- α-cristobalite SiO₂(101) surface with 4.9 single silanol groups per nm², band of the symmetric C-H stretch of CH3 bonded to C (one mode per cell) at the reacting site after the step O-H* + Hf(MeCp)2Me(OMe) → O-Hf(MeCp)Me(OMe)* + MeCpH, A_cell = 1.6 nm²: rev-vdW-DF2 (remark: not checked against measurements; the product may have lower forms) IR intensity per cell with the field normal to the surface 18 km/mol